Relaxed structures from a DFT study of these cases:
- an N dangling bond (backed by three Ga) with added F near the interface of Al2SiO5 on GaN(0001)
- an N dangling bond (backed by three Ga) near the interface of Al2SiO5 on GaN(0001)

They can include metastable forms and reference structures, such as a clean host or a free molecule. Learned potentials proposed many of the starting structures, and made any amorphous part.

A periodic cell (Al30FGa75H3N75O76Si15, charge -2), relaxed in r2SCAN:
275
Lattice="11.4785 0 0 -0.4415 11.47 0 0.5053 -0.5656 23.5528" pbc="T T T"
N 0.459 1.655 0.049
N 4.971 6.248 0
N 2.695 3.935 0.099
N 8.071 5.549 0.102
N 10.259 7.843 0.066
N 7.203 8.607 0.082
N 0.974 10.122 0.051
N 9.354 10.867 0.096
N 3.55 0.91 0.162
Ga 5.287 1.494 0.406
Ga 8.412 0.704 0.526
Ga 3.646 7.515 0.547
Ga 7.552 3.739 0.578
Ga 4.506 4.494 0.581
Ga 1.411 5.278 0.61
Ga 9.863 6 0.594
Ga 6.68 6.816 0.625
Ga 5.82 9.85 0.581
Ga 2.82 10.603 0.567
Ga 2.27 2.139 0.675
Ga 10.702 2.984 0.67
Ga 0.566 8.331 0.654
Ga 8.914 9.073 0.723
Ga -0.343 11.377 0.707
N 8.46 0.674 2.512
N 5.409 1.45 2.51
N 2.259 2.204 2.65
N 10.682 2.972 2.618
N 7.592 3.738 2.553
N 4.5 4.486 2.576
N 1.415 5.291 2.579
N 9.819 6.031 2.575
N 6.715 6.804 2.603
N 3.61 7.543 2.551
N 0.544 8.321 2.598
N 5.833 9.878 2.557
N 2.738 10.579 2.591
N -0.358 11.372 2.64
N 8.935 9.092 2.652
Ga 3.638 0.919 3.121
Ga 6.693 0.192 3.18
Ga 8.9 2.459 3.178
Ga 5.822 3.21 3.169
Ga 2.737 3.987 3.192
Ga 11.136 4.762 3.212
Ga 8.04 5.522 3.183
Ga 4.939 6.271 3.172
Ga 1.873 7.055 3.226
Ga 10.262 7.806 3.228
Ga 7.141 8.59 3.205
Ga 4.063 9.33 3.181
Ga 0.995 10.106 3.235
Ga 9.343 10.89 3.227
Ga 0.523 1.692 3.26
N 3.622 0.926 5.147
N 8.918 2.458 5.149
N 5.828 3.231 5.148
N 4.941 6.286 5.146
N 6.716 0.176 5.159
N 0.525 1.686 5.219
N 2.735 3.99 5.17
N 11.137 4.756 5.172
N 8.044 5.522 5.157
N 1.86 7.059 5.187
N 10.26 7.824 5.189
N 7.151 8.59 5.172
N 4.067 9.342 5.162
N 0.973 10.115 5.199
N 9.358 10.885 5.185
Ga 11.564 -0.097 5.838
Ga 8.475 0.685 5.799
Ga 5.375 1.449 5.768
Ga 2.309 2.199 5.796
Ga 10.68 2.973 5.792
Ga 7.591 3.733 5.768
Ga 4.503 4.506 5.771
Ga 1.426 5.268 5.796
Ga 9.812 6.034 5.779
Ga 6.702 6.796 5.766
Ga 3.636 7.563 5.795
Ga 0.548 8.338 5.828
Ga 8.918 9.096 5.797
Ga 5.822 9.863 5.792
Ga 2.748 10.622 5.803
N 5.374 1.46 7.734
N 7.598 3.732 7.734
N 4.497 4.512 7.735
N 9.827 6.039 7.732
N 6.699 6.796 7.727
N 11.557 -0.099 7.814
N 8.494 0.686 7.759
N 2.298 2.202 7.787
N 10.69 2.977 7.753
N 1.429 5.275 7.752
N 3.639 7.561 7.75
N 0.562 8.357 7.792
N 8.925 9.095 7.761
N 5.821 9.868 7.756
N 2.739 10.614 7.789
Ga 6.71 0.198 8.347
Ga 8.045 5.534 8.31
Ga 3.633 0.92 8.407
Ga 0.518 1.695 8.398
Ga 8.93 2.471 8.383
Ga 5.815 3.246 8.358
Ga 2.747 4.002 8.388
Ga 11.147 4.759 8.361
Ga 4.939 6.281 8.402
Ga 1.884 7.057 8.391
Ga 10.268 7.827 8.37
Ga 7.148 8.579 8.363
Ga 4.062 9.328 8.422
Ga 9.341 10.867 8.44
Ga 0.985 10.138 8.477
N 8.069 5.553 10.241
N 6.708 0.232 10.277
N 5.81 3.269 10.31
N 11.165 4.757 10.317
N 1.894 7.058 10.327
N 10.301 7.82 10.313
N 7.138 8.57 10.304
N 3.632 0.915 10.386
N 0.496 1.692 10.372
N 8.943 2.49 10.351
N 2.739 4.006 10.364
N 4.936 6.263 10.367
N 4.066 9.301 10.38
N 9.3 10.859 10.428
N 0.972 10.175 10.506
Ga 5.397 1.47 10.934
Ga 2.283 2.207 10.888
Ga 7.593 3.798 10.853
Ga 9.828 6.045 10.852
Ga 6.714 6.783 10.898
Ga 5.839 9.886 10.895
Ga 8.432 0.714 10.994
Ga 10.695 3.008 10.986
Ga 4.498 4.51 11.045
Ga 1.434 5.303 10.96
Ga 0.579 8.323 10.952
Ga 8.898 9.02 11.024
Ga 11.475 -0.061 11.075
Ga 3.638 7.529 11.116
Ga 2.813 10.592 11.123
H 8.985 8.652 12.502
O 6.047 10.339 12.602
O 7.565 3.853 12.701
O 9.797 5.691 12.7
O 6.85 6.434 12.689
O 5.448 1.828 12.791
O 2.231 2.114 12.751
O 0.966 8.173 12.759
O 11.067 0.396 12.932
O 8.342 1.111 12.863
O 11.103 3.171 12.892
O 4.169 4.177 12.916
O 1.201 5.46 12.861
O 3.574 7.094 12.896
O 3.331 10.421 12.881
Al 7.096 2.287 13.416
Al 0.618 1.79 13.524
Al 11.149 4.85 13.482
Al 8.197 5.45 13.508
Al 3.866 2.252 13.61
Al 2.163 6.666 13.8
Al 9.493 0.24 13.964
O 8.151 10.13 14.042
Si 6.462 10.099 14.104
Si 0.56 8.829 14.184
Al 6.369 7.063 14.305
O 1.333 10.225 14.406
Si 2.883 10.795 14.373
Si 4.288 4.774 14.452
O 10.501 8.893 14.458
O 3.46 0.893 14.622
O 8.143 7.065 14.629
O 5.955 8.671 14.639
O 5.575 5.609 14.844
O 8.77 4.496 14.869
Al 8.85 8.664 14.876
O 6.455 -0.252 15.143
O 7.048 2.456 15.077
O 4.079 3.265 15.136
O 2.969 5.537 15.1
O 1.171 7.561 15.09
O 0.797 1.705 15.192
O 11.221 5.267 15.244
O 9.696 0.827 15.546
O 3.551 10.268 15.827
Si 9.793 4.772 16.013
Al 0.117 6.756 16.45
O 8.698 9.311 16.432
Al 1.04 0.779 16.57
Si 6.621 2.43 16.58
Al 5.641 -0.358 16.667
O 5.244 1.524 16.815
Al 3.577 2.415 16.765
O 10.165 3.381 16.795
O 0.771 10.534 16.849
O 1.819 3.512 16.921
O 9.728 6.13 16.932
Al 2.822 5.063 16.986
Al 9.457 1.467 17.117
O 6.585 3.876 17.24
O 2.668 0.96 17.293
O 1.491 6.184 17.415
O 11.174 8.137 17.427
Al 2.671 10.628 17.386
O 7.676 1.524 17.486
Al 0.283 3.226 17.666
O 3.913 6.588 17.7
O 6.755 6.801 17.666
O 6.541 10.121 17.728
O 4.005 3.875 17.785
Si 8.162 9.73 17.846
O 11.353 1.387 17.879
Si 0.404 9.416 17.986
Al 8.457 6.728 18.238
O 2.042 9.051 18.209
O 4.223 10.796 18.203
O 9.357 -0.251 18.291
Si 5.38 6.889 18.495
Al 2.437 7.318 18.475
Al 5.562 4.043 18.641
O 8.457 8.448 18.803
O 9.201 2.502 19.122
O 11.346 4.081 19.11
O 8.877 5.274 19.22
O 5.001 8.292 19.225
Al 5.458 10.058 19.225
O 11.25 10.212 19.197
Al 10.768 0.177 19.271
Al 7.565 1.675 19.398
O 5.484 5.585 19.505
O 6.21 2.769 19.649
Si 9.774 4.009 19.582
O 7.059 0.018 19.925
O 2.005 6.909 20.049
O 10.751 0.909 20.922
O 5.32 9.962 21.083
O 10.135 3.668 21.199
O 1.767 -0.441 21.273
O 7.835 1.931 21.253
O 1.54 2.552 21.274
O 9.313 7.385 21.302
O 4.712 3.779 21.367
O 2.178 4.798 21.381
O 11.505 5.962 21.405
O 6.318 7.377 21.379
O 2.896 8.859 21.42
O 7.961 9.849 21.368
F 5.427 1.42 21.515
Si 6.264 2.921 21.498
O 7.009 4.424 21.491
Al 5.656 5.615 21.483
Si 2.467 6.409 21.508
O 4.081 6.602 21.473
O 0.218 8.611 21.455
Si 6.681 10.823 21.488
Al 0.418 4.243 21.555
Al 4.654 8.352 21.57
Al 0.951 0.981 21.744
Al 9.509 2.062 21.673
Al 7.837 8.132 21.729
Al 3.087 3.362 21.796
Si 10.796 7.309 21.845
Si 1.519 9.538 21.834
H 8.436 4.942 22.633
H 9.854 10.225 22.629
N 7.15 -0.344 23.275
N 6.336 2.708 23.436
N 2.302 6.529 23.377
N 9.462 1.916 23.524
N 11.673 4.149 23.509
N 4.619 8.714 23.519

A periodic cell (Al30FGa75H3N75O76Si15, charge -1, net moment 1 μB), relaxed in r2SCAN:
275
Lattice="11.4785 0 0 -0.4415 11.47 0 0.5053 -0.5656 23.5528" pbc="T T T"
N 0.466 1.657 0.038
N 0.987 10.125 0.043
N 2.699 3.934 0.079
N 8.081 5.559 0.091
N 10.266 7.851 0.057
N 7.212 8.612 0.069
N 9.368 10.869 0.083
N 3.581 0.907 0.27
Ga 8.434 0.707 0.519
Ga 5.389 1.517 0.454
Ga 3.657 7.506 0.53
Ga 7.572 3.754 0.568
Ga 4.51 4.503 0.581
Ga 1.409 5.286 0.601
Ga 9.872 6.006 0.584
Ga 6.69 6.822 0.617
Ga 0.567 8.325 0.648
Ga 5.835 9.844 0.575
Ga 2.816 10.509 0.58
Ga 2.214 2.197 0.691
Ga 10.693 2.996 0.653
Ga 8.92 9.076 0.717
Ga -0.339 11.376 0.702
N 8.465 0.678 2.502
N 5.399 1.447 2.495
N 7.598 3.739 2.541
N 3.615 7.549 2.537
N 5.839 9.879 2.548
N 2.276 2.194 2.632
N 10.691 2.973 2.602
N 4.503 4.489 2.567
N 1.423 5.289 2.566
N 9.826 6.034 2.564
N 6.721 6.806 2.592
N 0.554 8.325 2.589
N 8.942 9.095 2.643
N 2.751 10.599 2.567
N -0.351 11.375 2.63
Ga 6.705 0.185 3.178
Ga 3.643 0.921 3.18
Ga 8.907 2.463 3.176
Ga 5.83 3.224 3.167
Ga 2.745 3.996 3.195
Ga 11.14 4.765 3.207
Ga 8.047 5.526 3.18
Ga 4.946 6.278 3.17
Ga 1.88 7.054 3.222
Ga 10.268 7.808 3.226
Ga 7.15 8.589 3.204
Ga 4.077 9.327 3.179
Ga 0.994 10.108 3.231
Ga 9.347 10.89 3.226
Ga 0.521 1.692 3.258
N 6.717 0.18 5.147
N 8.923 2.46 5.14
N 5.831 3.228 5.136
N 8.048 5.523 5.148
N 4.944 6.287 5.138
N 3.627 0.927 5.156
N 0.533 1.689 5.207
N 2.738 3.987 5.161
N 11.142 4.756 5.162
N 1.865 7.058 5.177
N 10.265 7.826 5.181
N 7.154 8.592 5.165
N 4.068 9.345 5.15
N 0.982 10.117 5.187
N 9.363 10.886 5.178
Ga 11.569 -0.096 5.836
Ga 8.481 0.687 5.797
Ga 5.386 1.452 5.779
Ga 2.309 2.204 5.81
Ga 10.684 2.975 5.79
Ga 7.596 3.735 5.767
Ga 4.507 4.508 5.772
Ga 1.428 5.269 5.796
Ga 9.816 6.034 5.778
Ga 6.706 6.797 5.766
Ga 3.64 7.562 5.795
Ga 0.553 8.337 5.825
Ga 8.922 9.096 5.796
Ga 5.826 9.864 5.791
Ga 2.751 10.616 5.816
N 5.377 1.46 7.732
N 10.693 2.976 7.746
N 7.599 3.731 7.727
N 4.499 4.511 7.73
N 1.432 5.274 7.747
N 9.829 6.038 7.726
N 6.701 6.796 7.723
N 3.641 7.561 7.745
N 5.822 9.868 7.749
N 11.562 -0.099 7.805
N 8.495 0.686 7.752
N 2.301 2.202 7.786
N 0.565 8.357 7.784
N 8.928 9.093 7.755
N 2.742 10.613 7.788
Ga 6.713 0.197 8.348
Ga 8.048 5.534 8.311
Ga 3.636 0.92 8.413
Ga 0.519 1.694 8.4
Ga 8.932 2.472 8.382
Ga 5.818 3.248 8.363
Ga 2.75 4.004 8.394
Ga 11.15 4.759 8.362
Ga 4.941 6.28 8.403
Ga 1.887 7.057 8.393
Ga 10.271 7.824 8.368
Ga 7.151 8.578 8.363
Ga 4.066 9.326 8.426
Ga 9.344 10.866 8.436
Ga 0.986 10.136 8.479
N 8.07 5.551 10.239
N 6.708 0.23 10.274
N 8.944 2.489 10.346
N 5.811 3.267 10.312
N 11.166 4.756 10.315
N 1.895 7.055 10.327
N 10.303 7.817 10.309
N 7.139 8.568 10.302
N 3.633 0.913 10.386
N 0.498 1.691 10.368
N 2.74 4.006 10.365
N 4.936 6.26 10.365
N 4.066 9.299 10.38
N 9.302 10.858 10.42
N 0.973 10.172 10.501
Ga 5.399 1.468 10.939
Ga 2.284 2.205 10.89
Ga 7.595 3.796 10.856
Ga 9.828 6.042 10.856
Ga 6.714 6.781 10.898
Ga 5.841 9.884 10.897
Ga 8.433 0.714 10.986
Ga 10.695 3.007 10.986
Ga 1.433 5.302 10.965
Ga 0.579 8.321 10.953
Ga 8.901 9.018 11.018
Ga 11.477 -0.063 11.069
Ga 4.499 4.509 11.052
Ga 3.637 7.525 11.119
Ga 2.814 10.59 11.123
H 8.993 8.65 12.497
O 6.033 10.345 12.603
O 7.567 3.845 12.703
O 9.794 5.684 12.703
O 6.842 6.423 12.687
O 5.447 1.824 12.795
O 2.23 2.105 12.751
O 0.963 8.174 12.761
O 11.071 0.388 12.922
O 8.341 1.104 12.855
O 11.101 3.165 12.89
O 4.164 4.171 12.922
O 1.194 5.457 12.866
O 3.57 7.085 12.898
O 3.321 10.423 12.883
Al 7.097 2.28 13.419
Al 0.615 1.785 13.522
Al 11.144 4.842 13.489
Al 8.193 5.443 13.511
Al 3.863 2.248 13.612
Al 2.157 6.662 13.804
Al 9.495 0.221 13.937
O 8.144 10.118 14.032
Si 6.455 10.095 14.101
Si 0.554 8.827 14.186
Al 6.359 7.056 14.301
O 1.329 10.22 14.417
Si 2.876 10.794 14.375
Si 4.282 4.77 14.459
O 10.494 8.89 14.462
O 3.457 0.892 14.631
O 8.134 7.054 14.626
O 5.947 8.665 14.632
O 8.765 4.488 14.876
O 5.569 5.604 14.851
Al 8.841 8.654 14.868
O 6.457 -0.258 15.146
O 7.052 2.451 15.082
O 4.074 3.26 15.144
O 2.961 5.53 15.109
O 1.161 7.555 15.093
O 0.793 1.713 15.191
O 11.212 5.257 15.255
O 9.703 0.809 15.516
O 3.547 10.268 15.832
Si 9.783 4.768 16.024
O 8.677 9.289 16.429
Al 0.104 6.758 16.451
Al 1.04 0.795 16.573
Si 6.628 2.428 16.585
Al 5.625 -0.372 16.66
O 5.255 1.517 16.827
Al 3.586 2.407 16.765
O 10.14 3.381 16.83
O 1.792 3.514 16.949
O 9.717 6.13 16.94
O 0.759 10.548 16.859
Al 2.802 5.055 16.989
Al 9.462 1.437 17.078
O 2.667 0.964 17.3
O 6.584 3.867 17.263
O 1.478 6.185 17.423
O 11.164 8.142 17.431
Al 2.66 10.63 17.387
O 7.7 1.541 17.495
Al 0.26 3.234 17.7
O 3.905 6.596 17.718
O 6.74 6.814 17.682
O 6.528 10.114 17.728
O 3.995 3.871 17.787
Si 8.149 9.722 17.839
O 11.33 1.39 17.882
Si 0.395 9.422 17.988
Al 8.448 6.739 18.238
O 2.032 9.055 18.209
O 4.212 10.789 18.207
O 9.353 -0.258 18.273
Si 5.369 6.888 18.512
Al 2.422 7.323 18.471
Al 5.547 4.03 18.65
O 8.447 8.456 18.814
O 9.171 2.518 19.22
O 11.33 4.075 19.163
O 8.865 5.298 19.238
Al 5.451 10.062 19.226
O 11.254 10.218 19.211
Al 10.755 0.172 19.261
O 4.995 8.286 19.275
Al 7.549 1.675 19.395
O 5.479 5.574 19.512
Si 9.747 4.032 19.619
O 6.172 2.738 19.669
O 7.048 0.018 19.913
O 2.007 6.938 20.058
O 10.743 0.909 20.916
O 5.329 9.976 21.095
O 10.107 3.699 21.24
O 1.806 -0.416 21.296
O 7.785 1.883 21.288
O 1.538 2.553 21.263
O 9.324 7.403 21.294
O 4.71 3.781 21.377
O 2.174 4.801 21.359
O 11.516 5.978 21.4
O 6.333 7.369 21.373
O 2.919 8.889 21.416
O 7.972 9.868 21.371
Si 6.247 2.908 21.504
Al 0.407 4.253 21.526
O 7.012 4.4 21.487
Al 5.667 5.608 21.474
Si 2.47 6.407 21.5
O 4.085 6.598 21.472
Al 4.671 8.343 21.516
O 0.226 8.63 21.453
Si 6.691 10.841 21.48
F 5.345 1.406 21.585
Al 9.482 2.071 21.637
Al 0.932 0.989 21.725
Al 7.845 8.144 21.712
Al 3.078 3.372 21.772
Si 10.805 7.323 21.836
Si 1.532 9.545 21.819
H 8.453 4.95 22.622
H 9.864 10.226 22.617
N 7.158 -0.345 23.281
N 6.341 2.717 23.445
N 2.309 6.53 23.368
N 9.465 1.918 23.501
N 11.681 4.155 23.495
N 5.488 5.68 23.542
N 4.636 8.707 23.501

A periodic cell (Al30FGa75H3N75O76Si15, charge +1, net moment 1 μB), relaxed in r2SCAN:
275
Lattice="11.4785 0 0 -0.4415 11.47 0 0.5053 -0.5656 23.5528" pbc="T T T"
N 0.496 1.668 0.049
N 1.036 10.153 0.027
N 2.706 3.959 0.104
N 8.105 5.558 0.06
N 10.313 7.851 0.055
N 9.415 10.877 0.062
N 3.629 0.939 0.15
N 4.97 6.281 0.338
Ga 8.501 0.738 0.483
Ga 5.465 1.51 0.508
Ga 7.599 3.74 0.546
Ga 9.906 6.012 0.622
Ga 6.783 6.85 0.642
Ga 3.603 7.594 0.581
Ga 5.903 9.854 0.569
Ga 2.829 10.549 0.65
Ga 2.225 2.218 0.732
Ga 10.713 3.012 0.651
Ga 4.493 4.444 0.661
Ga 1.443 5.312 0.65
Ga 0.602 8.351 0.664
Ga 8.959 9.09 0.703
Ga -0.304 11.387 0.714
N 8.495 0.697 2.467
N 5.425 1.453 2.486
N 7.619 3.75 2.513
N 5.875 9.887 2.526
N 2.307 2.2 2.642
N 10.714 2.988 2.592
N 4.521 4.492 2.607
N 1.45 5.307 2.594
N 9.847 6.047 2.57
N 6.755 6.821 2.593
N 3.632 7.583 2.56
N 0.581 8.346 2.591
N 8.966 9.107 2.62
N 2.779 10.624 2.586
N -0.323 11.384 2.63
Ga 6.746 0.194 3.177
Ga 3.669 0.938 3.22
Ga 8.932 2.475 3.175
Ga 5.865 3.23 3.19
Ga 2.756 4.004 3.238
Ga 11.161 4.774 3.225
Ga 8.072 5.528 3.197
Ga 4.97 6.298 3.189
Ga 10.29 7.827 3.235
Ga 7.184 8.606 3.221
Ga 4.113 9.357 3.208
Ga 9.371 10.904 3.222
Ga 0.539 1.702 3.269
Ga 1.894 7.074 3.255
Ga 1.017 10.123 3.258
N 6.739 0.187 5.132
N 8.94 2.47 5.128
N 5.853 3.235 5.137
N 8.064 5.531 5.146
N 4.963 6.301 5.139
N 3.649 0.939 5.167
N 0.551 1.7 5.205
N 2.754 3.997 5.178
N 11.158 4.767 5.165
N 1.883 7.072 5.191
N 10.283 7.838 5.177
N 7.175 8.602 5.163
N 4.093 9.361 5.157
N 1.004 10.129 5.195
N 9.38 10.896 5.165
Ga 11.585 -0.085 5.842
Ga 8.5 0.696 5.798
Ga 5.412 1.458 5.791
Ga 2.324 2.213 5.827
Ga 10.7 2.984 5.796
Ga 7.618 3.742 5.777
Ga 4.527 4.518 5.783
Ga 1.442 5.282 5.812
Ga 9.833 6.046 5.785
Ga 6.726 6.809 5.779
Ga 3.659 7.576 5.811
Ga 0.567 8.35 5.841
Ga 8.942 9.107 5.805
Ga 5.85 9.875 5.805
Ga 2.771 10.626 5.835
N 8.506 0.693 7.743
N 5.394 1.464 7.732
N 10.705 2.982 7.74
N 7.612 3.739 7.723
N 4.513 4.519 7.729
N 9.839 6.046 7.723
N 6.714 6.807 7.724
N 11.575 -0.092 7.799
N 2.313 2.208 7.787
N 1.443 5.285 7.752
N 3.653 7.573 7.75
N 0.575 8.365 7.787
N 8.94 9.099 7.753
N 5.838 9.875 7.752
N 2.757 10.62 7.793
Ga 8.06 5.541 8.313
Ga 6.728 0.201 8.357
Ga 3.651 0.928 8.416
Ga 0.53 1.701 8.399
Ga 8.944 2.478 8.378
Ga 5.832 3.253 8.363
Ga 2.76 4.011 8.393
Ga 11.158 4.766 8.362
Ga 4.953 6.289 8.404
Ga 1.897 7.068 8.4
Ga 10.282 7.83 8.374
Ga 7.165 8.588 8.376
Ga 4.081 9.335 8.44
Ga 9.357 10.873 8.43
Ga 0.998 10.143 8.482
N 8.074 5.553 10.237
N 6.718 0.228 10.279
N 8.95 2.493 10.335
N 5.817 3.267 10.304
N 11.168 4.758 10.308
N 1.898 7.065 10.33
N 10.309 7.817 10.31
N 7.15 8.576 10.316
N 3.643 0.922 10.38
N 0.505 1.693 10.361
N 2.741 4.009 10.356
N 4.939 6.268 10.358
N 4.075 9.309 10.391
N 9.312 10.861 10.401
N 0.982 10.172 10.495
Ga 7.598 3.797 10.848
Ga 5.407 1.47 10.936
Ga 2.289 2.21 10.883
Ga 1.435 5.306 10.95
Ga 9.831 6.043 10.854
Ga 6.718 6.784 10.891
Ga 5.849 9.89 10.918
Ga 11.486 -0.064 11.05
Ga 8.448 0.716 10.966
Ga 10.7 3.008 10.972
Ga 4.503 4.513 11.028
Ga 0.582 8.327 10.959
Ga 8.917 9.026 11.017
Ga 3.643 7.532 11.116
Ga 2.816 10.603 11.115
H 9.055 8.705 12.503
O 5.988 10.347 12.634
O 2.233 2.079 12.746
O 7.561 3.829 12.695
O 9.782 5.67 12.698
O 6.824 6.405 12.676
O 8.351 1.077 12.835
O 5.454 1.814 12.797
O 1.17 5.472 12.84
O 0.934 8.191 12.783
O 11.073 0.362 12.9
O 11.1 3.153 12.876
O 4.157 4.165 12.883
O 3.552 7.097 12.894
O 3.287 10.498 12.888
Al 7.114 2.257 13.401
Al 0.606 1.766 13.498
Al 11.139 4.83 13.466
Al 8.178 5.435 13.492
Al 3.867 2.248 13.585
Al 2.116 6.691 13.769
Al 9.497 0.168 13.896
O 8.113 10.086 14.044
Si 6.428 10.071 14.122
Si 0.525 8.845 14.211
Al 6.342 7.046 14.282
Si 4.25 4.782 14.408
O 1.308 10.239 14.44
Si 2.846 10.831 14.382
O 10.472 8.923 14.531
O 8.121 7.043 14.605
O 5.913 8.642 14.648
O 3.46 0.931 14.683
O 5.519 5.619 14.84
O 8.696 4.477 14.872
Al 8.811 8.638 14.884
O 2.895 5.5 15.037
O 7.134 2.331 15.077
O 4.082 3.271 15.106
O 1.127 7.557 15.101
O 6.456 -0.301 15.201
O 0.754 1.677 15.168
O 11.173 5.226 15.241
O 9.716 0.705 15.493
O 3.513 10.281 15.836
Si 9.739 4.732 15.995
Al 11.545 6.736 16.433
O 8.55 9.179 16.476
Al 0.983 0.763 16.55
Si 6.649 2.417 16.553
Al 5.542 -0.34 16.652
Al 3.537 2.36 16.659
O 5.266 1.521 16.836
O 10.073 3.337 16.804
O 1.731 3.477 16.848
Al 2.719 5.009 16.868
O 9.688 6.092 16.924
O 0.694 10.521 16.874
Al 9.453 1.364 17.018
O 6.536 3.894 17.133
O 2.617 0.941 17.274
O 1.441 6.153 17.401
Al 2.583 10.612 17.371
O 3.867 6.578 17.464
O 6.745 6.817 17.534
O 11.104 8.097 17.451
O 7.747 1.651 17.564
Al 11.692 3.221 17.627
O 3.914 3.841 17.708
O 11.282 1.379 17.872
Si 8.116 9.707 17.886
O 6.512 10.182 17.859
Si 0.34 9.382 17.995
O 9.351 -0.286 18.238
Al 8.443 6.759 18.156
Si 5.307 6.896 18.211
O 1.986 9.022 18.185
O 4.14 10.787 18.202
Al 2.441 7.296 18.376
Al 5.474 4.026 18.48
O 8.385 8.428 18.875
O 11.332 4.176 19.035
O 4.883 8.203 19.07
Al 5.306 9.903 19.131
O 11.194 10.173 19.22
Al 10.729 0.153 19.262
O 8.811 5.346 19.256
O 5.373 5.613 19.301
Al 7.583 1.895 19.43
O 9.235 2.599 19.405
Si 9.812 4.151 19.607
O 6.237 2.987 19.652
O 2.237 6.91 20.002
O 7.314 0.321 20.17
O 10.691 0.943 20.901
O 5.453 9.988 20.936
Al 5.65 6.019 20.999
O 1.68 -0.398 21.249
O 10.216 3.885 21.238
O 1.439 2.581 21.312
O 2.38 4.727 21.342
O 9.447 7.256 21.291
O 6.377 7.563 21.252
O 2.966 9.042 21.344
O 8.112 9.843 21.348
O 7.745 2.394 21.37
O 4.639 2.724 21.383
O 0.29 8.632 21.438
Si 6.832 10.802 21.443
Al 9.49 2.228 21.528
Si 6.229 3.087 21.545
O 0.414 6.063 21.47
Si 2.442 6.355 21.494
Al 0.524 4.248 21.595
O 4.124 6.675 21.588
Al 7.99 8.129 21.63
Al 4.632 8.491 21.621
Al 0.847 0.998 21.739
O 6.447 4.695 21.679
Al 3.074 3.195 21.805
Si 1.553 9.607 21.798
Si 10.929 7.315 21.856
F 4.061 0.32 22.242
H 8.589 5.03 22.594
H 9.922 10.241 22.595
N 7.208 -0.342 23.228
N 9.5 1.952 23.424
N 6.321 2.721 23.438
N 2.344 6.545 23.384
N 11.724 4.184 23.52
N 7.766 8.038 23.55
N 4.666 8.773 23.516
